Calculated properties

Formula; Symmetry; Method; Result
KTl2InF6; I4/m; r2SCAN; formation energy -2.5 eV per atom
Zr2Ir9Zn; P4/mmm; r2SCAN; resistivity times mean free path along worst axis 18.3 ×10⁻¹⁶ Ω m²
LaCrFeC2; I-4m2; r2SCAN; "states at the Fermi level per eV per atom of its element (La 5d) 0.44; states at the Fermi level per eV per atom of its element (La 4f) 0.093; states at the Fermi level per eV per atom of its element (Cr 3d) 0.57; states at the Fermi level per eV per atom of its element (Fe 3d) 0.71; states at the Fermi level per eV per atom of its element (C 2p) 0.13"
Ca2GaBr; P21/m; r2SCAN+rVV10; resistivity times mean free path along worst axis 551 ×10⁻¹⁶ Ω m²
BaMg6In2; P4/mmm; r2SCAN; "states at the Fermi level per eV per atom of its element (Ba 5d) 0.51; states at the Fermi level per eV per atom of its element (In 5s) 0.073; states at the Fermi level per eV per atom of its element (In 5p) 0.54"
YPuI4; P2/m; r2SCAN+rVV10; formation energy -1.4 eV per atom
Cs3Sr2NpO6; C2/m; r2SCAN+U; volume 20 Å³ per atom
Hf4NiC2; Cmcm; r2SCAN; "interband ε2 (3 eV) 10; interband ε2 (5 eV) 8.3"